According to PBEsol, a neutral Au vacancy defect (site 6 of 7) in Pt2Au13 [No. 2] (30-atom simulation cell) has a density of states within about 0.4 eV of the Fermi level of 0.334 states/eV per atom.
At the PBEsol level, substitutional Cl on the C site (site 1 of 2) in Ti5C4O [No. 166] (on 1 of 16 sublattice sites) shows a density of states within about 0.4 eV of the Fermi level of 0.319 states/eV per atom.
At the LDA level, substitutional Fe on the Ni site in Ta3Ni [No. 223] (on 1 of 8 sublattice sites) shows a density of states within about 0.4 eV of the Fermi level of 0.935 states/eV per atom.
According to HISS, a neutral Ti vacancy defect in TiTa2W5 [No. 139] (32-atom simulation cell) has a density of states within about 0.4 eV of the Fermi level of 0.596 states/eV per atom.